Within DFT (r2SCAN), Ca9In3O2 (space group C2/m) is found to have an electron occupation of the 5s subshell per indium atom of 1.6, an EF-referenced center of mass of the occupied In 5s partial DOS of -5.13 eV, an electron occupation of the 5p subshell per indium atom of 3.7, an EF-referenced center of mass of the occupied In 5p partial DOS of -0.99 eV, an electron occupation of the 2p subshell per oxygen atom of 5.4 and an EF-referenced center of mass of the occupied O 2p partial DOS of -4.95 eV. Within DFT (r2SCAN), tetragonal NH4CsCl2 (space group I41/amd, tetragonal) is found to have an electron occupation of the 5p subshell per cesium atom of 6.0, a mean energy of the filled cesium 5p states measured from the valence band edge of -5.86 eV, an electron occupation of the 2p subshell per nitrogen atom of 4.2, a mean energy of the filled nitrogen 2p states measured from the valence band edge of -7.57 eV, an electron occupation of the 1s subshell per hydrogen atom of 0.4 and a mean energy of the filled hydrogen 1s states measured from the valence band edge of -7.56 eV.